Computed values

According to rev-vdW-DF2, SiCl3N(CH3)2 bound to the silicon-terminated (10-11) face of hexagonal-phase MoSi2 has an intramolecular C–N bond length of the adsorbed species of 1.47 Å, an intramolecular N–Si bond length of the adsorbed species of 1.71 Å and a largest Si-Cl bond length inside the adsorbate of 2.06 Å.

At the rev-vdW-DF2 level, CoH(tmeda)Cl adsorbed on Al/Co-terminated CoAl(110) (tmeda: tetramethylethylenediamine) (remark: the program warned about an electronic state; some starts fell apart, so it may be short-lived) shows an intramolecular C–N bond length of the adsorbed species of 1.48 Å, an adsorbate C–C bond length of 1.51 Å, an intramolecular Co–Cl bond length of the adsorbed species of 2.59 Å and an intramolecular Co–H bond length of the adsorbed species of 1.70 Å.

According to rev-vdW-DF2, CH2CN(ads) on CoSi2(111) with Si termination has an intramolecular C–N bond length of the adsorbed species of 1.26 Å.